r2SCAN+rVV10//rev-vdW-DF2 gives CH3CH2CH3 adsorbed on Ir(100) (remark: the same calculation in rev-vdW-DF2 missed its lab check on binding energies) a harmonic ΔG_ads at 200 °C, 10 Pa of 0.49 eV, a harmonic ΔG_ads at 300 °C, 10 Pa of 0.71 eV and a harmonic ΔG_ads at 400 °C, 10 Pa of 0.92 eV. HSE06 gives Al on In's site next to Mo on In's site in bixbyite In2O3 (Ia-3) (charge +2, spin 1/2, on the In site with 6 O at a mean 2.18 Å and the In site with 6 O at a mean 2.19 Å, about C1 symmetry, nucleus: In with 6 O at 2.12 to 2.38 Å, 3.35 Å from the atom with the most spin) a NQCC of ¹¹⁵In of -137 MHz, an asymmetry parameter of the electric-field-gradient (EFG) tensor of 0.69, a site spin magnetisation (Voronoi-cell integration) of 0.002 electrons and an integrated s spin density inside the atomic PAW sphere of 0.001 electrons. HSE06 predicts that Ir on Ti's site in tetragonal SrTiO3 (I4/mcm) (charge 0, spin 1/2, about C1 symmetry, nucleus: Ti with 6 O at 1.88 to 2.03 Å, 3.91 Å from the atom with the most spin, mean of 2 alike) (remark: hardly checked against measurements for such a metal; some of the distortion may be the host's own) has a smallest-magnitude principal value of the ⁴⁷Ti hyperfine tensor of 0.69 MHz, a principal titanium-47 hyperfine parameter of intermediate magnitude of 0.86 MHz, a largest-magnitude principal value of the ⁴⁷Ti hyperfine tensor of 1.04 MHz and a core spin-polarisation contribution to the ⁴⁷Ti Fermi contact term of 0.04 MHz. DD-r2SCAN gives an indium substitutional complexed with chromium at an interstitial site in diamond cubic elemental silicon (Fd-3m, No. 227) (net magnetization 4 μB (q = +1), 5 μB (q = 0)) (remark: such values missed their lab check) a ΔE_rel at q = +1, initial geometry q = 0 of 0.08 eV, a mean number of phonons emitted (Huang–Rhys factor) on relaxing in charge state +1 from the charge 0 geometry of 4.7, an energy of the effective phonon mode at charge +1, 1D configuration coordinate for the +1/0 transition of 18 meV, a ΔE_rel at q = 0, initial geometry q = +1 of 0.08 eV, a mean number of phonons emitted (Huang–Rhys factor) on relaxing in charge state 0 from the charge +1 geometry of 4.8 and an energy of the effective phonon mode at charge 0, 1D configuration coordinate for the +1/0 transition of 17 meV. r2SCAN with semicore states predicts that an O atom (bonded to 1 Ga and 3 Zn at 1.85 to 2.40 Å) in a-Ga-Zn-O (cation ratio Ga:Zn = 1:5) (non-defective cell, melt-quench realization 5) (remark: such values missed their lab check; a learned potential made the glass) has a C_Q(¹⁷O) of 3.56 MHz. G0W0@ωB97X-D3(BJ)//ωB97X-D3(BJ) predicts that gaseous AlCl(OH)2 (name: chlorodihydroxoaluminium) has a binding energy of occupied level 1, counted from the highest, with levels of like energy grouped of 12.2 eV. r2SCAN+rVV10 + harmonic transition-state theory on rescaled rev-vdW-DF2 geometries and vibrations gives outward diffusion of H at the ferromagnetic Ni(111) surface (10.5 H atoms per nm² adsorbed (5 per cell), weakest-bound atom only, from its most stable site no deeper than 2.15 Å to the most stable adsorption site, remaining H left on the surface, over-the-barrier only) (remark: not checked against measurements) a rate constant at 200 °C expressed as log₁₀(k/s⁻¹) of 9.9, a rate constant at 300 °C expressed as log₁₀(k/s⁻¹) of 10.4 and a rate constant at 400 °C expressed as log₁₀(k/s⁻¹) of 10.8. HSE06 gives C on Si's site with added F near the interface of SiO2 on the polar faces of 4H-SiC (0.8 Å into the 4H-SiC from interface 1, the Si face, (0001), of 4H-SiC against SiO2) (remark: one site in one model; this method missed its lab check) an E(+1/0) − E_V in terms of the 4H-SiC valence band edge of 1.45 eV. rev-vdW-DF2 predicts that AlH(CH3) adsorption on Al-terminated θ-phase CuAl2(001) bearing 2.2 preadsorbed 1-dimethylamino-2-propoxide ligands per nm² (1.83 nm² cell, dmap: 1-dimethylamino-2-propoxide) (remark: this method missed its lab check on clean surfaces; the surface itself rearranges; the clean surface's cell may differ in width) has a shift in adsorption energy vs. the clean surface (positive if weaker) of -0.03 eV. DD-RSH-CAM gives a bismuth-for-selenium substitution in alpha-germanium(II) selenide (remark: this charge state isn't settled) a nearest-neighbour Bi–Ge distance, charge state +2 of 2.78 Å and a Δr(Bi) from the lattice site, q = +2 of 0.65 Å. r²SCAN gives a fluorine-for-oxygen substitution complexed with a tin-for-silicon substitution in α-quartz silicon(IV) oxide (P3221, No. 154) (charge 0, C1 symmetry, local vibrational mode: the only one, mainly a stretch of Si-F, in a phonon gap) (remark: its lab check passed, but had no case like this) a harmonic frequency shift on substituting ³⁰Si for ²⁸Si at a neighboring site 1.58 Å from the defect F atom of -13.4 cm⁻¹. r2SCAN+rVV10 predicts that the reaction Si-O + HBr → Si-Br + H-O of one molecule with one Si-O bond in SiOCN (amorphous, 11 at% H, model formula Si40O40N18C10H14) (product of attack on Si with 4 O ligands, at one bond of length 1.63 Å selected for a low TS, leaving O attached to 2 Si at 156° relative to the bond) (remark: the glass is a bond-switching model) has a partial charge of the attacked silicon from Bader analysis of 3.10 e, an AIM charge on the departing oxygen atom of -1.49 e, a Bader charge on the Br atom of the molecule of -0.67 e and a net Bader charge on the transferring H of 0.68 e. r2SCAN+rVV10 predicts that the etch step *ZrF2 + HCl(g) → *ZrF2-Cl + H (on 1 O) (HCl splitting its H-Cl bond) on fluorinated monoclinic ZrO2(001), with 7.5 bridging F per nm² (computational cell spanning 1.07 nm² in the surface plane) (remark: charges from the smooth valence density) has a total Bader charge Q of the gas-derived atoms in the adsorbed-product structure of 0.02 e. LAK on r2SCAN geometries gives an O atom (bonded to 3 In and 1 Ga at 1.89 to 2.33 Å) in amorphous In-Ga oxide (In:Ga = 1:5) (defect-free, quenched sample 5) (remark: such values missed their lab check; a learned potential made the glass) a C_Q(¹⁷O) of -3.37 MHz. harmonic transition-state theory on RPBE//rev-vdW-DF2 gives the reaction CH3OH* → CH3O* + H* on Ru(0001) precovered with 1.3 cod per nm² (1.59 nm² cell, cod: 1,5-cyclooctadiene) (remark: any barrier to entering the layer is left out) a base-10 logarithm of the reaction probability per incident gas molecule at 300 °C, if not blocked by the layer of -8.7. ωB97M-V/SMD//B3LYP-D4 gives the fourth transition state in the aqueous oxidation of the Ge-Sn bond of GeF3-SnH3 (a cluster model of GeSn) by H2O2 (3 further explicit waters, etchant at 1 mol/L, multistep oxidation; at this point: Ge-O forms and O-O breaks) an intrinsic atomic orbital partial charge on the central germanium atom of 1.08 e, an IAO charge on the leaving Sn of 1.08 e and a Wiberg bond index of the forming Ge–O bond of 0.35. rev-vdW-DF2 gives the band of the O-H stretch of hydrogen-bonded OH bonded to Ga and In (the lower in wavenumber of 2 such; one mode per cell) at the reacting site after the step O-H* + MoO2Cl2 → O-MoO2Cl* + HCl on a-InGaZnO4 terminated by OH at an areal density of 6.9 nm⁻² (cell covering 1.2 square nanometres) (remark: such values missed their lab check in r2SCAN+rVV10; one small patch, and a learned potential made the glass; the product may have lower forms) a harmonic normal-mode frequency of 3119 cm⁻¹. HSE06 ΔSCF on r2SCAN+rVV10 geometries gives a C atom (in C4F3; bonded to 2 C and F) of reacted hexafluorobutadiene (split into 3 × F (on La) and C4F3 (on La and O)) on unfunctionalized (0001) face of hexagonal La2O3 (adsorption density 0.83 nm⁻²) (remark: not checked against measurements; other products may be lower; a little less sure, as it converged slowly) a C 1s core-level shift (CLS) vs. C bonded to 2 C and F in gas-phase C4F6 of -1.82 eV. HSE06 on r2SCAN+rVV10 geometries predicts that polar orthorhombic ZrO2 (No. 29) with 3.12% of the anions replaced by N and 1.56% of the O sites vacant to balance charge ((001) thin film, ε_biaxial = +2%, Zr32O61N2 supercell, coherent switching by interchange of the polar and spacer layers) has a theoretical band gap E_g (at the transition state) of 4.0 eV. LDA gives wurtzite ZnS with 33.3% Ca on the cation sublattice (zero stress, one Zn32Ca16S48 special quasirandom structure (SQS)) (remark: not checked against measurements) a square of the thickness-mode electromechanical coupling factor k_t of 11.6 %. rev-vdW-DF2 gives H2O adsorbed on the mixed aluminum/rhodium-terminated (110) face of RhAl already covered with 8.9 oxygen atoms per square nanometer (1.01 nm² of surface per periodic cell) (remark: the surface itself rearranges; may include a further rebuilding of the surface) a net atoms-in-molecules (AIM) charge of the adsorbate of 0.00 e, a Δφ on adsorption of -0.61 eV and a wavenumber of the stiffest harmonic adsorbate mode of 3509 cm⁻¹. HSE06 predicts that an antimony-for-nitrogen substitution in w-aluminium nitride (charge +3, spin 3/2, about C3v symmetry, nucleus: N with 4 Al at 1.83 to 1.92 Å, 3.17 Å from the atom with the most spin, mean of 6 alike) (remark: the ground state is unsure; the sign means little, as η is near 1) has a C_Q(¹⁴N) of -0.32 MHz and an asymmetry parameter of the electric-field-gradient (EFG) tensor of 0.98. HISS gives Nb on Mg's site in MgO (Fm-3m) (net spin 2 μB at charge +1 and 3 μB at charge 0) (remark: the carrier changes its orbital on the way; such barriers missed their lab check, and real ones can be far lower) a classical activation energy for electron capture at charge +1, from the CC diagram of 0.27 eV and a ΔE_b for e⁻ capture (Marcus), initial charge state +1 of 0.27 eV. r²SCAN gives F on O's site next to Si on Hf's site in HfO2 (Pca21) (charge +1, at a 3-fold site of O, C1 symmetry, local vibrational mode: the 3rd highest of 3, mostly of atoms other than the defect's Si and F) (remark: its lab check passed, but had no case like this) a mode frequency (harmonic) of 849 cm⁻¹ and a harmonic frequency with the defect's ²⁸Si replaced by ³⁰Si of 849 cm⁻¹. r²SCAN gives a Zn atom (bonded to 4 O; 3.80 Å from the defect) at an O vacancy (charge 0; the missing O was bonded to 1 Ga and 3 Zn; nearest metals Zn at 1.6 Å, Zn at 1.7 Å, Ga at 1.8 Å, Zn at 2.3 Å and Zn at 3.5 Å) in amorphous Ga-Zn oxide (Ga:Zn = 1:2) (remark: such values missed their lab check; a learned potential made the glass) a ⁶⁷Zn C_Q of -21.4 MHz and an EFG tensor asymmetry of 0.49. TASK on r2SCAN geometries predicts that InAlP2 (P-4m2) with a substitutional Si concentration of 3.4×10²⁰/cm³ (3.12% of Al lattice sites) (ordered-alloy model without spin-orbit coupling, periodic arrangement of neutral dopant atoms, undoped bulk r2SCAN cell dimensions) (remark: not checked against measurements) has a doping-induced energy shift of the bottom level of the split CB edge manifold of -0.076 eV, a spectral weight of the lowest level formed by splitting of the conduction band edge E_c of 79 %, a doping-induced shift of the second-lowest level of the split conduction band edge of 0.066 eV and a spectral weight of the second-lowest CBM-derived level of 17 %. r²SCAN gives a Zn atom (bonded to 4 O; 3.79 Å from the defect) at an O vacancy holding one H (charge +1; as H on metal; the missing O was bonded to 1 In and 3 Zn; nearest metals Zn at 2.0 Å, Zn at 2.1 Å, In at 2.4 Å, Zn at 2.8 Å and Zn at 3.4 Å) in a-In-Zn-O (cation ratio In:Zn = 1:3) (remark: such values missed their lab check; a learned potential made the glass) a ⁶⁷Zn C_Q of 23.3 MHz and an EFG tensor asymmetry of 0.28. r2SCAN with half a core hole predicts that an O atom (neighbours Ga at 1.85 Å (which has 4 O), In at 2.01 Å (5 O), In at 2.09 Å (5 O)) in amorphous 1:2:1 indium-gallium-zinc oxide (melt-quench model no. 5, without defects, 1 eV smearing, energy calibration from the experimental ZnO peak position) (remark: such values missed their lab check; a learned potential made the glass) has an O K-edge absorption threshold (taken at a cross-section of 0.25 Mb) of 531.93 eV, a center of mass of the O K-edge XAS spectrum between 528 and 548 eV of 539.22 eV, an O K-edge NEXAFS peak position (1st of 3) of 534.4 eV, an energy of the 2nd of 3 peaks in the O K-edge XANES of 538.2 eV and an O K-edge XANES peak position (peak 3 of 3) of 540.9 eV. ωB97X-D3(BJ) predicts that the gas-phase protolysis Ta((CH3)3CN)(N(CH3)2)3 + CH3OH → Ta((CH3)3CN)(N(CH3)2)2(CH3O) + HN(CH3)2 has a ΔS_rxn at 298 K and 1 bar of 21.1 J/(mol K) and a ΔZPVE from reactants to products of 2.5 kJ mol⁻¹. optB88-vdW//rev-vdW-DF2 predicts that the reaction Si(CH3)(OC(CH3)(CHC(CH3)(O)))* → acac* + SiCH3* on Pt(111) (acac: acetylacetonate) (remark: not checked against measurements) has a ΔE_rxn (species adsorbed separately) of 0.70 eV. r2SCAN + SOC + a Boltzmann size-effect model gives BePd3 (Cmcm, No. 63) (grain-boundary-free, perfectly rough surfaces (p = 0), orientationally averaged) (remark: not checked against measurements; its bulk resistivity comes from a calculation that missed its lab check) an electrical resistivity at T = 295 K for a square cross-section interconnect line with 5 nm width of 31.1 μΩ-cm, an electrical resistivity at T = 295 K for a square cross-section interconnect line with 10 nm width of 18.6 μΩ-cm, an electrical resistivity at T = 295 K for a square cross-section interconnect line with 20 nm width of 12.2 μΩ-cm and an electrical resistivity at T = 295 K for a square cross-section interconnect line with 50 nm width of 8.32 μΩ-cm. PBEsol on HSE06 geometries gives a rhodium-for-silicon substitution in 4H-carborundum (P63mc, No. 186) (4H polytype, charge 0, spin 1/2, on the hexagonal site of Si, about Cs symmetry, nucleus: Si with 4 C at 1.86 to 1.88 Å, 3.12 Å from the atom with the most spin) (remark: the isotropic part lacks core polarization) a ²⁹Si isotropic hf coupling (A_xx + A_yy + A_zz)/3 of -19.9 MHz and a b(²⁹Si) (A∥ = a + 2b) of -1.27 MHz.